Calculated properties

formula & symmetry & system & theory & result \\
\hline
cubic Cr3 Ga1 P1 & Pm-3m, no. 221 & - & SevenNet-0 (machine-learned potential) & volume 15.1 Å^3/atom \\
orthorhombic Ag5 I2 P1 S4 & Amm2, no. 38 & +1% biaxial strain parallel to (001) & r2SCAN+D3(BJ) & theoretical energy gap 1.38 eV \\
HfZrTi2O8 & C2/m & - & DFT-PBE & theoretical energy gap 2.13 eV \\
cubic Ba1 Hf2 O6 Sr1 & Fm-3m, no. 225 & - & DFT-PBEsol & mass per unit volume 7.918 g/cm3; ⟨d$_{NN}$⟩ 2.243 Å; lattice parameter a 8.285 Å; mean distance d$_{avg}$ of the 6 nearest atoms from the Hf site 2.071 Å \\
rhombohedral Al1 In1 O3 & R-3c, no. 167 & - & DFT-PBE & lowest optical phonon frequency at Γ (imaginary shown as negative) -135.7 cm^-1 \\
trigonal Pb1 S1 Se1 Zn1 & P3m1, no. 156 & - & PET-OMat-S (machine-learned potential) & lowest optical phonon frequency at Γ (imaginary shown as negative) 27.61 cm^-1 \\
Al3Au & Pm-3m & - & revPBE & theoretical energy gap 0.00 eV \\
tetragonal Cu3 O4 V1 & I-42m, no. 121 & under 4 GPa pressure & DFT-PBE & volume 11.6 Å^3/atom \\